Q: What does r²SCAN+rVV10 give for Ia-3 Ho2O3(100) on 4H SiC(11-20)?
A: The W$_{sep}$ is 1.53 J m⁻², the minimum atom–atom distance between film and substrate is 1.63 Å and the interface dipole (ID) is -0.711 eV.

Q: What does r²SCAN+rVV10 give for a film of CdZnTe$_{2}$(100) [zincblende (110)] on Bi$_{2}$S$_{3}$(100)?
A: The W$_{sep}$ is 0.235 J m⁻², the minimum atom–atom distance between film and substrate is 2.68 Å and the interface dipole (ID) is 0.104 eV.

Task: estimate the r²SCAN+rVV10 result for a film of BiNbO$_{4}$(010) on Si(110).
Answer: W$_{sep}$ 1.49 J m⁻², minimum atom–atom distance between film and substrate 1.62 Å and interface dipole (ID) -2.79 eV

Q: What does r2SCAN meta-GGA give for Mn3Rh on amorphous Al2O3 (remark: a learned potential made the glass)?
A: The metal work function after separation from the dielectric is 4.42 eV and the work of adhesion W$_{ad}$ for rigid separation is 1.66 J m⁻².

Q: What does a dielectric-dependent hybrid + spin-orbit coupling give for the β-Al$_{1.25}$In$_{0.25}$Ga$_{0.5}$O$_{3}$/β-(Al$_{0.625}$Ga$_{0.375}$)$_{2}$O$_{3}$ heterojunction, strained to β-Al$_{0.75}$In$_{0.25}$GaO$_{3}$ (010) (remark: this method failed a lab check: barrier for holes)?
A: The valence band offset ΔE$_{v}$ (positive if lower in β-(Al0.625Ga0.375)2O3) is -0.0670 eV.

Task: estimate the r²SCAN+rVV10 result for a film of Pd(111) on SrPd$_{5}$(10$\bar{1}$0), coincidence cell 4.
Answer: W$_{sep}$ 2.98 J m⁻², minimum atom–atom distance between film and substrate 2.49 Å and Φ(Pd) − Φ(SrPd$_{5}$) 0.0462 eV

Task: estimate the r2SCAN meta-GGA result for the Cu(P) alloy at 850 K.
Answer: grain boundary segregation free energy -0.824 eV, segregation energy at the most favourable site -1.05 eV and solute misfit volume 1.30 Å3

Task: estimate the r²SCAN+rVV10 result for a film of Pt(111) on Po(100).
Answer: W$_{sep}$ 2.11 J m⁻², minimum atom–atom distance between film and substrate 2.71 Å and Φ(Pt) − Φ(Po) 1.23 eV

Task: estimate the r²SCAN+rVV10 with HSE06 band edges result for hexagonal GaN(11$\bar{2}$0) covered by ZnGa$_{2}$Se$_{4}$(100).
Answer: valence band offset ΔE$_{v}$ (positive if lower in GaN) -0.963 eV and conduction band offset ΔE$_{c}$ (positive if lower in GaN) -1.73 eV

Task: estimate the r²SCAN+rVV10 with HSE06 band edges result for Ag$_{2}$SiO$_{3}$(001) covered by hexagonal CdS(11$\bar{2}$0).
Answer: valence band offset ΔE$_{v}$ (positive if lower in Ag$_{2}$SiO$_{3}$) 0.128 eV and conduction band offset ΔE$_{c}$ (positive if lower in Ag$_{2}$SiO$_{3}$) 0.301 eV

Q: What does r²SCAN+rVV10 with HSE06 band edges give for P212121 As2O5(101) on P312 SrGeTeO6(0001)?
A: The valence band offset ΔE$_{v}$ (positive if lower in SrGeTeO$_{6}$) is -0.142 eV and the conduction band offset ΔE$_{c}$ (positive if lower in SrGeTeO$_{6}$) is -1.60 eV.

Q: What does r²SCAN+rVV10 give for the Ir(111)–BaO(001) (rock salt type) interface?
A: The equilibrium interface separation d$_{eq}$ is 2.32 Å.

Q: What does r²SCAN+rVV10 give for a film of HfW$_{2}$(111) on ZrW$_{2}$(111)?
A: The W$_{sep}$ is 7.36 J m⁻², the minimum atom–atom distance between film and substrate is 2.67 Å and the Φ(HfW$_{2}$) − Φ(ZrW$_{2}$) is -1.36 eV.

Q: What does r²SCAN+rVV10 give for Im-3m Nb(100) on Pnma SrY2O4(001) (remark: this method failed a lab check: work of separation)?
A: The W$_{sep}$ is 1.91 J m⁻².

Q: What does r²SCAN+rVV10 with HSE06 band edges give for NbSi$_{2}$(10$\bar{1}$1) on a Rb$_{2}$PtS$_{2}$(011) substrate (remark: this method failed a lab check: a barrier's change between two metals on one substrate)?
A: The E$_{c}$ − E$_{F}$ at the interface is 1.40 eV and the E$_{F}$ − E$_{v}$ at the interface is 1.01 eV.

Q: What does r²SCAN+rVV10 give for P63/mmc PdTe(10-11) on Cmcm NbB(010)?
A: The W$_{sep}$ is 3.63 J m⁻², the minimum atom–atom distance between film and substrate is 2.31 Å and the Φ(PdTe) − Φ(NbB) is 0.868 eV.

Q: What does r2SCAN meta-GGA give for MnRu deposited on Al$_{2}$O$_{3}$ (remark: a learned potential made the glass)?
A: The metal work function after separation from the dielectric is 4.43 eV and the work of adhesion W$_{ad}$ for rigid separation is 1.62 J m⁻².

Task: estimate the r²SCAN+rVV10 with HSE06 band edges result for Pd$_{2}$Si(0001) on an AlInN$_{2}$(010) [wurtzite (10-10)] substrate (remark: this method failed a lab check: a barrier's change between two metals on one substrate).
Answer: E$_{c}$ − E$_{F}$ at the interface 0.843 eV and E$_{F}$ − E$_{v}$ at the interface 1.67 eV

Q: What does r²SCAN+U give for double perovskite Ba$_{2}$NiMoO$_{6}$?
A: The theoretical density is 6.64 g cm⁻³ and the decomposition energy (negative if stable) is -23 meV per atom.

Q: What does r²SCAN+rVV10 with HSE06 band edges give for hexagonal MoTe$_{2}$(0001) covered by hexagonal BN(0001), coincidence cell 2?
A: The valence band offset ΔE$_{v}$ (positive if lower in MoTe$_{2}$) is -2.26 eV and the conduction band offset ΔE$_{c}$ (positive if lower in MoTe$_{2}$) is 2.04 eV.

Q: What does r²SCAN+rVV10 with HSE06 band edges give for RbH(110) covered by BiO$_{2}$(11$\bar{1}$)?
A: The valence band offset ΔE$_{v}$ (positive if lower in RbH) is -1.62 eV and the conduction band offset ΔE$_{c}$ (positive if lower in RbH) is -3.21 eV.

Q: What does r²SCAN+rVV10 give for the HfN(100)–ML BiOI interface?
A: The work of adhesion W$_{adh}$ for rigid separation is 1.01 J m⁻², the interfacial separation d$_{int}$ is 3.03 Å, the contact work function is 2.25 eV and the vacuum level with the sheet relative to that without it is 1.71 eV.

Task: estimate the r²SCAN+rVV10 result for a film of SrN$_{2}$O$_{6}$(100) on Cs$_{2}$S(100).
Answer: W$_{sep}$ 0.242 J m⁻², minimum atom–atom distance between film and substrate 3.15 Å and interface dipole (ID) 2.67 eV

Q: What does HSE06 + spin-orbit coupling give for GaAs0.375Sb0.625/In0.0625Al0.25Ga0.6875As0.4375Sb0.5625 on InP(001)?
A: The conduction band offset ΔE$_{c}$ (positive if lower in GaAs$_{0.375}$Sb$_{0.625}$) is 0.193 eV, the valence band offset ΔE$_{v}$ (positive if lower in In$_{0.0625}$Al$_{0.25}$Ga$_{0.6875}$As$_{0.4375}$Sb$_{0.5625}$) is 0.162 eV, the computed E$_{g}$(GaAs$_{0.375}$Sb$_{0.625}$) is 0.648 eV and the computed E$_{g}$(In$_{0.0625}$Al$_{0.25}$Ga$_{0.6875}$As$_{0.4375}$Sb$_{0.5625}$) is 1.00 eV.